First-principles data

Within r²SCAN, Ti on Ga's site in zinc-blende GaAs [F-43m] (charge -1, 2 unpaired electrons) is found to have a d(Ti–As) for the 4 closest As atoms of 2.52 Å and a Ti–As bond-stretching stiffness for each of the 4 As atoms closest to Ti of 6.6 eV/Å².